Ti2MnTl [P4/mmm] | rSCAN | calculated band gap Eg: 0.0 eV
Ag2HgSnS2Se2 [Fmm2], -2.4% isotropic strain within the (001) plane | DFT-LDA | strain-induced change in total energy: 4.424 meV atom⁻¹ | mean biaxial stress (tension positive): -1.204 GPa
PtSSe [P3m1], at 4 GPa | r2SCAN+rVV10 | calculated band gap Eg: 0.0 eV
Cs2TiBr4Cl2 [I4/mmm], on the lattice of Rb2TiBr4Cl2 | DFT (PBEsol) | lowest optical phonon frequency at Γ (imaginary shown as negative): 32.99 1/cm | average high-frequency dielectric constant: 4.157 | static refractive index n(0) averaged over directions: 2.039